Computed values

Task: estimate the DFT-PBEsol result for SrMgPdZn (space group R3m).
Answer: elastic Debye temperature 226.5 K

Task: estimate the DFT-PBEsol result for ScZr2Al (space group P4/mmm).
Answer: elastic Debye temperature 337.1 K

Task: estimate the DFT-PBEsol result for ZrIr2Zn (space group P4/mmm).
Answer: elastic Debye temperature 325.5 K

Q: What does DFT-PBEsol give for Ge2BO3Br (space group P321)?
A: The elastic Debye temperature is 296.2 K.

Q: What does DFT-PBEsol give for Ag2InGaO4 (space group Pnnm)?
A: The elastic Debye temperature is 330.1 K.

Task: estimate the DFT-r2SCAN result for Sc3S (space group Cmcm).
Answer: elastic Debye temperature 445.1 K

Q: What does SevenNet-l3i5 (machine-learned potential) give for InGaSe2 (space group Cc)?
A: The elastic Debye temperature is 152.4 K.

Task: estimate the DFT-PBEsol result for niobium(II) sulfide (space group P-6m2).
Answer: elastic Debye temperature 532.0 K

Task: estimate the MACE-MPA-0 (machine-learned potential) result for Al2B2SbAs3 (space group Cm).
Answer: elastic Debye temperature 331.5 K

Q: What does DFT-PBEsol give for MgZn2S2Te (space group P3m1)?
A: The elastic Debye temperature is 281.7 K.

Q: What does GFN1-xTB (tight binding) give for In4GaP4As (space group Imm2)?
A: The elastic Debye temperature is 259.6 K.

Task: estimate the DFT-PBEsol result for KTlS2 (space group P-6m2).
Answer: elastic Debye temperature 152.4 K

Q: What does DFT-r2SCAN give for LiK2BiBr6 (space group R3)?
A: The elastic Debye temperature is 117.7 K.

Task: estimate the PET-OMat-S (machine-learned potential) result for RhScAl2S6 (space group R-3).
Answer: elastic Debye temperature 456.0 K

Task: estimate the DFT-PBEsol result for Mg4AsSe2Cl (space group I4/mmm).
Answer: elastic Debye temperature 368.7 K

Task: estimate the vdW-DF2 result for MgCd2SeSTe (space group Cm).
Answer: elastic Debye temperature 192.4 K

Q: What does DFT-PBEsol give for InFeB2O6 (space group R-3) (remark: not the ground state)?
A: The elastic Debye temperature is 627.6 K.

Task: estimate the DFT-PBEsol result for Sc2ZrAuCu2Al3 (space group Amm2).
Answer: elastic Debye temperature 359.1 K

Task: estimate the DFT-PBEsol result for RbMg4Sb3 (space group R-3m).
Answer: elastic Debye temperature 237.0 K

Q: What does DFT-PBEsol give for Ca3Li2Zn2P4 (space group P-3m1)?
A: The elastic Debye temperature is 471.9 K.

Q: What does DFT-HSE06 give for BaAu (space group P6_3/mmc)?
A: The elastic Debye temperature is 97.34 K.

Task: estimate the DFT-HSE06 result for HfPtPdAu (space group I-4m2).
Answer: elastic Debye temperature 292.6 K

Q: What does DFT-HSE06 give for HfTiNbGa (space group P4mm)?
A: The elastic Debye temperature is 264.9 K.

Task: estimate the CAM-B3LYP result for MgCdZn3SSe4 (space group Cm).
Answer: elastic Debye temperature 277.5 K

Task: estimate the DFT-PBEsol result for Sc3InAl2N6 (space group P3m1).
Answer: elastic Debye temperature 800.0 K

Task: estimate the DFT-PBEsol result for RbCs4AuP2 (space group R-3m).
Answer: elastic Debye temperature 118.4 K

Task: estimate the DFT-PBEsol result for Cu2CdPbSTe3 (space group Cm).
Answer: elastic Debye temperature 174.4 K

Task: estimate the DFT-PBEsol result for BaH2CdO2Cl2 (space group P3m1).
Answer: elastic Debye temperature 171.8 K

Q: What does DFT-PBEsol give for K2SrCd2S4 (space group C2/m)?
A: The elastic Debye temperature is 206.2 K.

Task: estimate the DFT-PBEsol result for ZrRu2In (space group Fm-3m).
Answer: elastic Debye temperature 360.7 K

Q: What does DFT-PBEsol give for InBN2 (space group P-4m2)?
A: The elastic Debye temperature is 650.7 K.

Q: What does GFN1-xTB (tight binding) give for B7N4P3 (space group I-4m2)?
A: The elastic Debye temperature is 1304 K.